First-principles data

amorphous SiO2 of low density, one CO2 molecule, at one cell's lowest site, centred 2.85 Å from the nearest atom of the undisturbed glass, closest contact C to O 2.86 Å, at rest | r²SCAN+rVV10 (remark: the glass is a bond-switching model) | net molecular charge (Bader) -0.01 e | longest intramolecular bond length 1.169 Å | greatest distance moved by any atom of the glass 0.03 Å | strain energy of the glass network 0.00 eV